Calculated properties

[r2SCAN+rVV10] Hf0.5Zr0.5O2 (polar orthorhombic, No. 29) doped with Al and Ta on 6.25% and 6.25% of the cation sites respectively, coherently strained (001) film, 0% biaxial, disorder represented by one Hf14Zr14Al2Ta2O64 quasirandom cell, single ferroelectric domain, 1-axis long, 3-axis parallel to the fluorite-referenced polarization (remark: not checked against measurements): out-of-plane d33,f of a substrate-clamped film = -4.22 pm/V
[hybrid DFT (HSE06)] O vacancy with added F near the Al2O3/Ga-terminated GaAs(001) interface, 0.1 Å into the amorphous Al2O3 from interface 1, the upper cation-terminated (001) face of GaAs against Al2O3 (remark: one site in one model): net spin magnetic moment in charge state 0 = 1 Bohr magnetons, shortest bond length of the F atom, to Al, charge state 0 = 1.751 Å, intrinsic atomic orbital charge, F atom, q = 0 = -0.50 e, max. Hirshfeld spin per atom (Ga, q = 0) = 0.34 Bohr magnetons
[a mean-field microkinetic model on rev-vdW-DF2 (worse than guessing on published processes)] thermally activated (plasma-free) ALD of RuAl on RuAl(100) with Al termination, half-cycles in the order RuH2(PF3)4, AlH(CH3)2, doses: 10 Pa for 2 s then 100 Pa for 10 s, with 5 s purges (remark: this model missed its lab check; growth from the precursor alone may be false; the cycles deposit an excess of the co-reactant's metal, with solid AlP favoured; the co-reactant alone keeps depositing its own metal): net growth per cycle of ruthenium at a deposition temperature of 300 °C = 0.027 atoms/nm²
[DFT (r2SCAN)] amorphous In-Ga-Zn-O (In:Ga:Zn = 2:3:1), In atom (bonded to 5 O; to 6 O without the defect; 3.18 Å from the defect) at interstitial H (charge -1; as H on metal; nearest metals In at 1.8 Å, Ga at 1.9 Å, In at 2.5 Å, Zn at 2.6 Å and In at 3.2 Å) (remark: such values missed their lab check, which had only other elements; a learned potential made the glass; usually not the lowest form at this charge): ¹¹⁵In quadrupolar coupling constant C_Q = -198 MHz, EFG tensor asymmetry = 0.54
[RPBE//r2SCAN+rVV10] a-Si3N4 surface model with 4.3 NH2 sites and 4.3 NH sites per nm², etch step (*N)Si(OH)3 + H2O(g) + H2O(g) → *NH + H2O(g) + Si(OH)4(g) (H2O breaking the last Si-N back bond, with a second H2O as the proton's relay; once the site has reacted with 2 H2O), initial coordination shell of the reacting Si: 3 O at 1.62, 1.64 and 1.64 Å plus 1 N at 1.75 Å, scissile bond 1.75 Å, supercell area 1.16 nm² (remark: not checked against measurements; one patch of a glass that a learned potential made; one site of one small amorphous model; the surface is metastable, as it has a lower form): pre-reaction coadsorption energy of the two molecules (negative values indicate binding) = -0.45 eV
[hybrid DFT (HSE06)] zinc-blende GaP [F-43m], Ge on P's site, charge 0, spin 1/2, about C1 symmetry, nucleus: Ge with 4 Ga at 2.38 to 2.52 Å, part of the defect and with the most spin (remark: sensitive to the k-mesh): Voronoi spin population of the atom = 0.263 electrons, PAW-sphere s spin population of the atom = 0.002 electrons, p contribution to the site's PAW-sphere spin magnetisation = 0.154 electrons, d-orbital spin population in the atom's PAW sphere = 0.004 electrons
[binary-encounter-Bethe (BEB) theory on G0W0 levels//ωB97X-D3(BJ)] gaseous SiF3(NHMe), name: trifluoro(methylamino)silane (remark: not checked against measurements): total electron-impact ionization cross section Q_ion(100 eV) = 10.6 Å², total electron-impact ionization cross section Q_ion(200 eV) = 9.25 Å², total electron-impact ionization cross section Q_ion(500 eV) = 5.86 Å², total electron-impact ionization cross section Q_ion(1000 eV) = 3.66 Å²
[DFT (r2SCAN)] cubic O3Y2 [Ia-3, cubic], missing O atom adjacent to Al at the Y position, minimum-energy configuration at every charge state (remark: not checked against measurements): Ω_rel at q = 0 = -8.2 Å^3, lower bound over defect orientations of the formation energy change per unit tensile biaxial strain in the (001) plane, defect charge 0 = 38 meV/%, upper bound over defect orientations of the formation energy change per unit tensile biaxial strain in the (001) plane, defect charge 0 = 95 meV/%, strain sensitivity of the defect formation energy under [110] uniaxial tensile stress, signed minimum over orientations (q = 0) = 10 meV/%, rate of change of the formation energy with uniaxial-stress tensile strain along [110], q = 0, highest value over orientations = 57 meV/%
[r2SCAN with HSE06 band edges + a hydrogenic model with r2SCAN's band mass] ordered In0.25Al0.75P [P-43m, cubic], Se at the P position, atomically ordered alloy, growth limit most favourable to defect formation, selenium and phosphorus chemical potentials of -0.83 and -0.22 eV, respectively, measured from the elements (remark: not checked against measurements): defect formation energy ΔHD,q (q = 0, EF = EV) = 1.39 eV
[hybrid DFT (HSE06)] GaN, S at the N position adjacent to Fe at the Ga position, charge +1, spin 5/2, about C3v symmetry, nucleus: Ga with 3 N at 1.91 Å and 1 S at 2.26 Å, 3.75 Å from the atom with the most spin, mean of 3 alike: ⁶⁹Ga quadrupolar coupling constant CQ = 42.5 MHz, asymmetry parameter of the electric-field-gradient (EFG) tensor = 0.07, Voronoi spin population of the atom = 0.006 electrons, p contribution to the site's PAW-sphere spin magnetisation = 0.002 electrons, d-orbital spin population in the atom's PAW sphere = 0.002 electrons
[DD-r2SCAN] 4H-CSi [P63mc, hexagonal], S at the C position adjacent to Ge at the Si position, at h-C and h-Si lattice sites, total magnetization 1 μB for q = +1 and 0 μB for q = 0 (remark: the pair isn't bound at some charges): mass-weighted structural difference ΔQ = (Σ mi ΔR_i²)^½ between charge states +1 and 0 = 1.16 amu^½ Å, ΔR_max between charge states +1 and 0 = 0.17 Å
[harmonic transition-state theory on rev-vdW-DF2] the reaction CH3OH* → CH3O* + H* on Mo(110) precovered with 10.7 O per nm², 1.12 nm² cell (remark: this method missed its lab check on clean surfaces' barriers; the layer rearranges into a lower form than its reference; the layer has a lower arrangement that the search missed): log10(k_rev/s⁻¹) at 300 °C, per site at unit coverages = -3.1